First-principles data

Within PET-OMat-S (machine-learned potential), ordered MgGe0.5Si0.5P2 (I-4, #82) is found to have an energy of formation of -0.38 eV/atom.
Within DFT-r2SCAN, titanium sesquisulfide (R-3, #148) ([11-20] axis strained uniaxially by +3%) is found to have a lattice constant c of 17.16 Å, a density of 3.543 g/cm³, a mean distance to the nearest neighbour of 2.452 Å, a shortest distance from S to its first shell of neighbours of 2.444 Å, a longest distance from S to its first shell of neighbours of 2.507 Å and a mean transverse strain of -0.628 %. When unstrained Ti2S3 (phase not stated) is measured, the density is 3.584 g/cm³.